Calculations on CaMg$_{2}$N$_{2}$ (P$\bar{3}$m1, #164) with r²SCAN yield an energy of the cheapest swap of two unlike atoms of 2.06 eV.
With r²SCAN, we obtain for AgCuZnSiTe$_{4}$ (I$\bar{4}$, #82) an energy of the cheapest swap of two unlike atoms of -0.04 eV.
Calculations on AgMg2AlS4 (I-42m) with r2SCAN+rVV10 yield an energy of the cheapest swap of two unlike atoms of 0.53 eV.
With r2SCAN+rVV10, we obtain for KSnAs (P6$_{3}$mc, #186) an energy of the cheapest swap of two unlike atoms of 1.18 eV.
With r2SCAN+rVV10, we obtain for In$_{3}$AsSe$_{6}$ (Pm, #6) (elements: metals) an energy of the cheapest swap of two unlike atoms of -0.50 eV.
With r²SCAN, we obtain for Sr$_{3}$ZnSn$_{2}$ (Pnma, #62) an energy of the cheapest swap of two unlike atoms of 0.94 eV.
Calculations on FePt4 (I4/m) with r²SCAN yield an energy of the cheapest swap of two unlike atoms of -0.31 eV.
With r²SCAN, we obtain for Nb$_{5}$AlC$_{2}$ (Immm, #71) an energy of the cheapest swap of two unlike atoms of 1.89 eV.
Calculations on AgCdInS$_{3}$ (Cm, #8) with r2SCAN+rVV10 yield an energy of the cheapest swap of two unlike atoms of 0.18 eV.
With r²SCAN, we obtain for ScMnGe (P$\bar{6}$2m, #189) an energy of the cheapest swap of two unlike atoms of 1.52 eV.
Calculations on ScIrAl5 (P4/mmm) with r²SCAN yield an energy of the cheapest swap of two unlike atoms of 1.76 eV.
With r²SCAN, we obtain for La$_{2}$Mn$_{2}$Si$_{2}$N (C2/m, #12) an energy of the cheapest swap of two unlike atoms of 2.18 eV.
Calculations on La$_{2}$CuAl$_{7}$ (I4/mmm, #139) (elements: metals) with r²SCAN yield an energy of the cheapest swap of two unlike atoms of -0.03 eV.
With r²SCAN, we obtain for ScCu2 (I4/mmm) an energy of the cheapest swap of two unlike atoms of 1.84 eV.
With r2SCAN+rVV10, we obtain for Sb14Te13S8 (R-3) an energy of the cheapest swap of two unlike atoms of 0.93 eV.
With r²SCAN, we obtain for Ca$_{5}$Au$_{4}$ (P2$_{1}$/c, #14) (remark: another defect is cheaper) an energy of the cheapest swap of two unlike atoms of 2.04 eV.